Computed values

## NaBeN [Cmce]
QSGW results
minimum vertical gap E_g,dir in qsGW: 4.44 eV

## Tl2Pb2O3 [R-3m]
vdW-DF3-opt2 results
formation energy per atom: -0.88 eV atom⁻¹